Calculated properties

formula	symmetry	system	method	remark	result
Sb₂GeS	I-42d	-	PET-MAD-S 1.6 (machine-learned potential)	without LO-TO splitting	highest Γ-point phonon frequency 202 cm-1
CoNiAgIr	Pmm2	+1% uniaxial strain parallel to [010]	r²SCAN	-	unit-cell parameter a 2.696 Å; cell length b 4.258 Å; lattice parameter c 4.787 Å; crystallographic density Dx 12.62 g cm⁻³; mean nearest-neighbor separation 2.554 Å; minimum first-shell coordination distance d_min of Ni 2.472 Å
Nb₃Ru	Fm-3m	under 5 GPa pressure	HISS	without LO-TO splitting	highest Γ-point phonon frequency 251 cm-1
SnPtS3Se	Cm	+3% uniaxial strain along [001]	rVV10	-	lowest ω_opt(Γ) (< 0 if imaginary) 84.56 cm-1